Simulation summary

Q: What does PBEsol give for the (30-31)[1-210] symmetric tilt grain boundary in hcp Re (remark: the same calculation in r2SCAN missed its lab check; may depend on the cell's size)?
A: The grain boundary energy is 1.621 J/m².

Q: What does HSE06 give for a N_{O} center in monoclinic hafnium(IV) oxide (#14) (charge 0, spin 1/2, on the O site with 3 Hf at a mean 2.08 Å, about C1 symmetry, nucleus: Hf with 6 O at 2.05 to 2.27 Å and 1 N at 2.11 Å, 2.11 Å from the atom with the most spin) (remark: this charge is never the stable one; the isotropic part lacks core polarization)?
A: The isotropic ¹⁷⁷Hf hyperfine coupling a is -22.6 MHz and the axial ¹⁷⁷Hf hyperfine coupling b (A∥ = a + 2b) is 1.68 MHz.

Task: estimate the HSE06 on r²SCAN geometries result for an O atom (bonded to 1 In, 1 Ga and 1 Zn; 3.44 Å from the defect) at an O vacancy holding one H (charge +1; as H on metal; the missing O was bonded to 2 Ga and 2 Zn; nearest metals Ga at 1.8 Å, Ga at 1.9 Å, Zn at 2.6 Å, Zn at 3.3 Å and Zn at 3.6 Å) in low-density amorphous InGaZnO₄ (5.24 g/cm³) (remark: such values missed their lab check; a learned potential made the glass).
Answer: quadrupole coupling C_Q of ¹⁷O 4.56 MHz

Task: estimate the PBEsol on r²SCAN geometries result for silicon hopping between interstitial positions in tantalum heminitride (#162) (remark: not checked against measurements).
Answer: migration barrier (within the (001) plane) 2.08 eV, migration barrier (in all three dimensions) 3.03 eV, solution energy at the highest saddle (against bulk Si) 6.32 eV, energy of the true interstitial above the lowest form, where it takes a host atom's site 0.31 eV and migration barrier as a true interstitial, never resting on a host atom's site 1.77 eV